Simulation summary

Compound; Symmetry; System; Theory; Remark; Result
wurtzite GaN; P63mc; Fe on Ga's site next to interstitial Li, charge +1, spin 5/2, about Cs symmetry, nucleus: Ga with 4 N at 1.94 to 1.95 Å, 3.19 Å from the atom with the most spin, mean of 2 alike, the higher in isotropic coupling's size of 2 such; HSE06; the isotropic part lacks core polarization; "principal ⁶⁹Ga hyperfine value (smallest in size) 4.84 MHz; principal ⁶⁹Ga hyperfine value (middle in size) 5.63 MHz; principal ⁶⁹Ga hyperfine value (largest in size) 8.16 MHz"
aminated m-HfO2(001) surface with bridging NH2 and bridging OH coverages of 3.8 and 3.8 nm⁻², respectively; -; "O atom (in C6O6W; bonded to C, and to 2 Hf of the surface) of reacted W(CO)6 (turned into C6H2NO6W (with NH2 from the slab, on Hf)), surface coverage 0.95 nm⁻²"; r²SCAN ΔSCF on r²SCAN+rVV10 geometries; "its lab check passed, but had no case like this; the surface is metastable, as it has a lower form; other products may be lower"; "core-level O 1s binding energy (from the vacuum level of the adsorbate-free surface, calibrated to one measured line) 536.34 eV; core-level O 1s binding-energy shift (relative to the substrate's own line) 1.63 eV; initial-state part of the O 1s shift (relative to the substrate's own line) 1.09 eV; final-state (screening) part of the O 1s shift (relative to the substrate's own line) 0.54 eV"
a-SiO2 on a-InGaZnO4 (model 2); -; "In atom (bonded to 5 O at 2.07 to 2.48 Å and 1 N at 2.12 Å; bonded to the added N; 0.3 Å into the amorphous InGaZnO4 from the interface) at an O vacancy with added N (charge +1; 1.6 Å into the amorphous SiO2 from the interface) in a stack"; PBEsol ΔSCF on HSE06 geometries; "atoms' shifts narrowly missed their lab check; one small model of the interface"; "core-level In 3d binding-energy shift (relative to the same atom without the defect) 0.26 eV; initial-state part of the In 3d shift (relative to the same atom without the defect) 0.37 eV; final-state (screening) part of the In 3d shift (relative to the same atom without the defect) -0.11 eV"
intermediate in the homogeneous gas-phase conversion of PtF6 and CH3CH2OH into Pt(CH3CH2O)F5 and HF via protolysis; -; triplet, whose only reacting bonds are the old Pt-F and the new H-F; PW6B95-D3(BJ)//ωB97X-D3(BJ); "not checked against measurements; strong spin-orbit coupling is left out"; enthalpy at 298 K relative to the separated reactants -56.9 kJ/mol
the reaction MoBr4* → MoBr3* + Br* on Mo(110) precovered with 10.7 NH per nm²; -; 1.12 nm² cell; harmonic transition-state theory on r²SCAN+rVV10//rev-vdW-DF2; "the same calculation in rev-vdW-DF2 missed its lab check on clean surfaces' barriers; may be too fast, as any rise to the separated fragments isn't counted"; log10 of the reaction probability per collision from the gas (300 °C, if the layer doesn't block it) 0.0
zinc(II) oxide; P63mc, No. 186; WZ phase, relaxed [0001] tensile test, constant P = −2 GPa, σ and ε referenced to the hydrostatic state; r²SCAN; -; lowest phonon frequency (over a small supercell's wavevectors without the translations, negative if imaginary, at 15% tensile strain) 2.15 THz
wz-GaN:Zn,Ti with 16.7% Zn and 16.7% Ti as percentages of all cation sites; -; uniform switching path through layered-hexagonal, (0001) film, ε_biax = -2%, one quasirandom Ga32Zn8Ti8N48 cell; LDA; not checked against measurements; "switching barrier 515.3 meV per formula unit; energy of the reversed state relative to the start, with the dopants left in place -0.3 meV per formula unit; spontaneous polarization (half the charge switched along c) 141.6 μC/cm²"
c-indium sesquioxide; -; V_{In}-Mo_{In} pair, charge +1, spin 1/2, on the In site with 6 O at a mean 2.18 Å and the In site with 6 O at a mean 2.19 Å, about C1 symmetry, nucleus: In with 6 O at 2.11 to 2.27 Å, 2.22 Å from the atom with the most spin; PBEsol on HSE06 geometries; "this charge is never the stable one; the sign means little, as η is near 1"; quadrupole coupling eQVzz/h of ¹¹⁵In 150 MHz
rutile germanium oxide; -; Co_{Ge}, charge -2, spin 3/2, about D2h symmetry, nucleus: Co with 6 O at 2.01 Å, part of the defect and with the most spin; PBEsol on HSE06 geometries; not checked against measurements; quadrupole coupling eQVzz/h of ⁵⁹Co -147 MHz
clean AlN(10-10) slab; -; "C atom (in C4H12N2Sn; bonded to 3 H and N; C-N 1.44 Å; one of 2 alike) of reacted Sn(NMe2)4 (split into C4H12N2Sn (on Al and N), C2H6N (on Al and N) and C2H6N (on Al)), surface coverage 0.59 nm⁻²"; HSE06 ΔSCF on r²SCAN+rVV10 geometries; "its lab check passed, but had no case like this; other products may be lower"; core-level C 1s binding energy (from the vacuum level of the adsorbate-free surface, calibrated to one measured line) 289.67 eV
bare InP(110); -; reaction H2 → H* + H* (dissociative adsorption), 1.47 nm² cell; ωB97M-V//r²SCAN+rVV10; r2SCAN+rVV10 missed its lab check on barriers; "activation barrier (from the adsorbed state) 1.70 eV; transition-state energy (relative to the separated reactants) 1.58 eV; reverse barrier 1.50 eV; overall barrier (largest rise from any state to a later one) 1.70 eV"
alpha-aluminium oxide; R-3c, No. 167; Zr_{Al}-Si_{Al} pair, charge -2, atom: Zr with 6 O at 1.99 to 2.25 Å, part of the defect; r²SCAN ΔSCF; "such values missed their lab check, which had only other elements; less sure, as charge may have moved towards the hole"; "core-level Zr 3d binding-energy shift (relative to Zr on Al's site at charge +1) -3.36 eV; final-state (screening) part of the Zr 3d shift (relative to Zr on Al's site at charge +1) -0.45 eV"
O vacancy with added 2 H near the interface of amorphous Al2O3 on SnO(001); -; in the SnO, 2.7 Å away from interface 1; HSE06+D3(BJ); "one site in one model; includes a wider rearrangement of the stack; the passivant doesn't stay bonded at the defect; not checked against measurements"; binding energy (positive if bound) relative to 2 free H atoms (charge +1 before and after) 4.53 eV
Ta_Al at the RuAl(110)/α-quartz SiO2(0001) coincidence interface with O-terminated SiO2; -; most stable site, solute coverage 1 atom per 1.26 nm², 10:6 coincidence cell, 0° rotation, SiO2 strained 1.1% and -1%; r²SCAN; "an idealized interface, with no sites tried inside the SiO2; the partner has distorted; may not be fully relaxed; the host has moments that may be an artifact; the interface was relaxed in a higher electronic state"; "shortest Ta-O distance from the solute 1.93 Å; shortest Ta-Ru distance from the solute 2.48 Å; Bader charge of the Ta solute 1.84 e; Voronoi volume of the Ta solute 14.3 Å³"
a-Ga-Zn-O (cation ratio Ga:Zn = 1:2); -; "interstitial H (charge 0; as H on metal; nearest metals Zn at 1.7 Å, Zn at 1.9 Å, Ga at 2.9 Å, Zn at 3.6 Å and Ga at 3.7 Å)"; HSE06; "not checked against measurements; a learned potential made the glass; the structure isn't a minimum in HSE06"; energy relative to the mean of the two neighbouring charge states (positive if this form is never stable, counting only the hydride at -1) 2.10 eV
Al(CH3)2(Cp)* → Al(CH3)(Cp)* + CH3* on the Al/Ru-terminated RuAl(110) surface; -; -; harmonic transition-state theory on optB88-vdW//rev-vdW-DF2; "the same calculation in rev-vdW-DF2 missed its lab check on barriers; no saddle was found on the path"; log10 of the reaction probability per collision from the gas (300 °C) 0.0